DFT results

formula & space group & case & functional & result \\
\hline
Sr2PtGe & Amm2 & - & r2SCAN+rVV10 & bulk modulus K 48 GPa \\
B2 K1 Nb1 O6 & Cmc2_1 & - & r²SCAN & ρ 2.81 g/cc; energy relative to the most stable decomposition products 70 meV per atom; cohesive energy per atom 6.30 eV/atom \\
Al2 Be1 Mg1 N6 Si2 & P2_1 & Na interstitial & r2SCAN, against HSE06's band edges & donor ionisation energy (E_C − E_D) 1.22 eV; trap depth of the deepest defect level, relative to the nearest band edge 1.22 eV \\
Ag1 Cd1 Cu1 In1 S4 & I-4 & - & r²SCAN & enthalpy of formation -0.5 eV/atom \\